DFT results

PBEsol ΔSCF on HSE06+D3(BJ) geometries run on amorphous HfO2 on monolayer WSe2, O atom (bonded to 2 Hf at 1.95 to 1.99 Å with an angle of 108°; 4.0 Å from the defect's centre; 0.8 Å into the amorphous HfO2 from the interface) at a Se vacancy with added 2 H (charge -1; spin moment 1 μB; 2.0 Å into the monolayer WSe2 from the interface) in a stack (remark: atoms' shifts narrowly missed their lab check; one small model of the interface) finished: initial-state part of the defect-induced O 1s BE shift (same atom, with vs. without the defect) = 0.05 eV, ΔEB^final(O 1s), screening term only, vs. the same atom without the defect = 0.04 eV
PBEsol ΔSCF on HSE06 geometries run on SiO₂/Si(001) interface at a compressive biaxial strain of 1.5%, O atom (bonded to 2 Si at 1.62 to 1.66 Å with an angle of 130°; 3.3 Å from the defect's centre; 0.8 Å into the amorphous SiO2 from the interface) at a Si dangling bond (backed by three Si) (charge 0; spin moment 1 μB; 0.9 Å into the Si from the interface) in a stack (remark: atoms' shifts narrowly missed their lab check; one small model of the interface) finished: O 1s initial-state shift with respect to the average binding energy in the interior of the amorphous SiO₂ without the defect = -0.06 eV, final-state shift ΔEFS(O 1s) vs. the mean line inside a-SiO₂ without the defect = -1.09 eV
r2SCAN ΔSCF on r2SCAN+rVV10 geometries run on bare Cu₂O(111) surface, O atom (bonded to C; accepting an H bond from O) of intact adsorbed hexafluoroacetylacetone (enol), surface coverage 0.81 nm⁻² (remark: not checked against measurements; another termination may be more stable; the surface is metastable, as it has a lower form; includes a rearrangement of the slab; at best metastable, as a reacted form is lower) finished: initial-state part of the O 1s shift (relative to O bonded to C in gaseous Hhfac) = -0.77 eV
r2SCAN ΔSCF run on HfZrO4 in Pc, La on Zr's site next to Y on Zr's site, polar orthorhombic phase, Hf and Zr in alternate (001) planes, charge 0, atom: O with 1 O at 1.50 Å, 1 Hf at 2.13 Å, 1 Y at 2.16 Å and 1 La at 2.96 Å, 2.2 Å from the defect (remark: such values missed their lab check) finished: O 1s initial-state CLS vs. the equivalent site in defect-free bulk = 2.63 eV